According to HSE06 on r2SCAN geometries, an O atom (bonded to 1 Ga and 3 Zn; to 1 In, 1 Ga and 2 Zn without the defect; 2.59 Å from the defect) at interstitial H (charge -1; as H on metal; nearest metals In at 1.8 Å, Zn at 1.9 Å, Zn at 2.1 Å, Zn at 2.3 Å and In at 3.2 Å) in a-InGaZnO<sub>4</sub> obtained at a quenching rate of 3 K ps⁻¹ (remark: such values missed their lab check; a learned potential made the glass; usually not the lowest form at this charge; includes a lasting rearrangement of the glass) has a quadrupole coupling C_Q of ¹⁷O of 2.89 MHz.